Simulation summary

GGA-PBEsol run on Lu7InO12 (lutetium indium oxide) (space group Pm), using the Sc7InO12 cell parameters finished: static dielectric constant = 15.9
GGA-PBEsol run on Zn5OSe4 (space group I-4m2) (remark: doubtful) finished: static dielectric constant = 12.3
r²SCAN run on RbKAuSb (rubidium potassium gold antimonide) (space group P2_1/m) (remark: doubtful) finished: static dielectric constant = 11.6
GGA-PBEsol run on Cs2LaBiTe4 (cesium lanthanum bismuth telluride) (space group P2/m) finished: static dielectric constant = 20.9
GGA-PBEsol run on Al2PAsO8 (space group Cmmm) finished: static dielectric constant = 12.4
PBEsol+D3(BJ) run on CdMg3SeTe3 (space group Amm2) finished: static dielectric constant = 8.4
GGA-PBEsol run on YGaF6 (yttrium gallium fluoride) (space group Fm-3m), ε_biax = -2% in the (001) plane finished: static dielectric constant = 6.3
GGA-PBEsol run on KAsF6 (space group R-3), using the KPF6 cell parameters finished: static dielectric constant = 5.6
r²SCAN run on BaCaMgTe3 (barium calcium magnesium telluride) (space group Cmcm), ε_biax = +3% in the (100) plane, all other strains zero finished: static dielectric constant = 12.6
r²SCAN run on RbH (rubidium hydride) (space group R3m) finished: static dielectric constant = 7.2
r²SCAN run on Na2InBiIBr5 (space group P1) finished: static dielectric constant = 16.6
GGA-PBEsol run on K2AlInO4 (potassium aluminum indium oxide) (space group P2/m) finished: static dielectric constant = 12.5
r²SCAN run on SrMgPO4F (space group C2/c) finished: static dielectric constant = 10.3
r²SCAN run on BaMg2SeS2 (space group Immm), ε_[001] = -3%, uniaxial finished: static dielectric constant = 15.5
r²SCAN run on Y3CuSnS7 (yttrium copper tin sulfide) (space group P6_3), ε_biax = +1% in the (0001) plane finished: static dielectric constant = 15.7
r²SCAN run on ZnS (space group P3m1), -2% biaxial strain in the (11-20) plane finished: static dielectric constant = 8.3; vs observed: unstrained ZnS (ZnS type): static permittivity 8.3
GGA-PBEsol run on BaSrBiAsO6 (space group R3) finished: static dielectric constant = 42.1
GGA-PBEsol run on KLiSnS2 (potassium lithium tin sulfide) (space group C2/m) finished: static dielectric constant = 10.7
r2SCAN+D3(BJ)-ATM run on CsSrCO3F (space group P-6m2), ε_biax = +1.5% in the (11-20) plane finished: static dielectric constant = 6.7
GGA-PBEsol run on LiYS2 (space group I41/amd), +1.6% biaxial strain in the (001) plane finished: static dielectric constant = 21.7
r²SCAN run on KZrPO5 (space group C2/c) finished: static dielectric constant = 22.5
GGA-PBEsol run on Cs3RbPd2Te2Se2 (space group P1) (remark: doubtful) finished: static dielectric constant = 10.9
r2SCAN+D3(BJ)-ATM run on SiO2 (space group Ibam) finished: static dielectric constant = 4.5; vs observed: SiO2 (amorphous, fused quartz): static permittivity 3.78 (at 1 kHz)
GGA-PBEsol run on Cd4S2SeTe (space group I-42m) (remark: doubtful) finished: static dielectric constant = 11.3